Simulation summary

According to r2SCAN meta-GGA, WGe2 in Pnma (300 K) (remark: metallic, and in good metals electrons carry most of the heat; the lattice part leaves out scattering by electrons, so may be too high) has an electronic heat conductivity λe at 300 K by the Wiedemann–Franz–Lorenz law of 20 W/(m·K), a phonon thermal conductivity of 17 W/(m·K), a κ_lat without phonon-isotope scattering of 19 W/(m·K), a lattice contribution to the thermal conductivity with 100 nm grains of 10 W/(m·K), a thermal diffusivity α (lattice only) of 7.0 mm²/s, a volumetric heat capacity at constant volume of 2.45 MJ/(m³ K) and a heat-capacity-weighted mean anharmonic linewidth relative to frequency (%) of 0.28.
At the r2SCAN meta-GGA level, tetragonal Pt2Si (300 K) (remark: metallic, and in good metals electrons carry most of the heat; the lattice part leaves out scattering by electrons, so may be too high) shows an electronic heat conductivity λe at 300 K by the Wiedemann–Franz–Lorenz law of 170 W/(m·K), a phonon thermal conductivity of 18 W/(m·K), a κ_lat without phonon-isotope scattering of 19 W/(m·K), a lattice contribution to the thermal conductivity with 100 nm grains of 13 W/(m·K), a thermal diffusivity α (lattice only) of 7.5 mm²/s, a volumetric heat capacity at constant volume of 2.46 MJ/(m³ K) and a heat-capacity-weighted mean anharmonic linewidth relative to frequency (%) of 1.1.
According to r2SCAN meta-GGA, D022 TaNi3 in I4/mmm (300 K) (remark: metallic, and in good metals electrons carry most of the heat; the lattice part leaves out scattering by electrons, so may be too high) has an electronic heat conductivity λe at 300 K by the Wiedemann–Franz–Lorenz law of 76 W/(m·K), a phonon thermal conductivity of 15 W/(m·K), a κ_lat without phonon-isotope scattering of 16 W/(m·K), a lattice contribution to the thermal conductivity with 100 nm grains of 10 W/(m·K), a thermal diffusivity α (lattice only) of 4.6 mm²/s, a volumetric heat capacity at constant volume of 3.21 MJ/(m³ K) and a heat-capacity-weighted mean anharmonic linewidth relative to frequency (%) of 0.56.
According to r2SCAN meta-GGA, Co3NiSi8 in Pm-3m (300 K) (remark: metallic, and in good metals electrons carry most of the heat; the lattice part leaves out scattering by electrons, so may be too high) has an electronic heat conductivity λe at 300 K by the Wiedemann–Franz–Lorenz law of 86 W/(m·K), a phonon thermal conductivity of 30 W/(m·K), a κ_lat without phonon-isotope scattering of 31 W/(m·K), a lattice contribution to the thermal conductivity with 100 nm grains of 19 W/(m·K), a thermal diffusivity α (lattice only) of 11 mm²/s, a volumetric heat capacity at constant volume of 2.76 MJ/(m³ K) and a heat-capacity-weighted mean anharmonic linewidth relative to frequency (%) of 0.51.